Computed values

Q: What does DFT (r2SCAN) give for interstitial H in amorphous In2O3 (remark: a learned potential made the glass; not checked against measurements; the RPA puts such levels lower in energy; some of its traps are shallow in r2SCAN, and may ionise in a larger cell)?
A: The standard deviation over sites of the Fermi level at which charge states +1 and -1 have equal formation energy is 0.27 eV and the site-to-site standard deviation of the +1/-1 thermodynamic transition level, allowing any energy-lowering hop in each charge state is 0.26 eV.

Task: estimate the DFT (r2SCAN) result for a substitutional chlorine impurity (Cl_O) in an amorphous oxide of In and Ga in the atomic ratio 3:1 (remark: a learned potential made the glass; not checked against measurements; some sites trap no further electrons; some of its traps are shallow in r2SCAN, and may ionise in a larger cell).
Answer: standard deviation over sites of the Fermi level at which charge states +1 and -1 have equal formation energy 0.41 eV

Task: estimate the DFT (r2SCAN) result for H_i in amorphous Ga₂O₃ (remark: a learned potential made the glass; not checked against measurements; the RPA puts such levels lower in energy).
Answer: standard deviation over sites of the Fermi level at which charge states +1 and -1 have equal formation energy 0.18 eV, site-to-site standard deviation of the +1/-1 thermodynamic transition level, allowing any energy-lowering hop in each charge state 0.17 eV and σ[ε(+1/-1)] over sites (q = -1: hydride only) 0.21 eV

Task: estimate the DFT (r2SCAN) result for interstitial O in amorphous InGaZnO4 (cooled at 3 K/ps) (remark: a learned potential made the glass; not checked against measurements, and a related check on crystals missed).
Answer: standard deviation over sites of the Fermi level at which charge states 0 and -2 have equal formation energy 0.16 eV and SD over sites of the (0/-2) CTL above the VBM 0.14 eV